[ωB97M-V//ωB97X-D3(BJ)] the gas-phase dissociation GaF(OH)2⁺ → GaF(OH)⁺ + OH (remark: not checked against measurements): E_diss at 0 K = 1.38 eV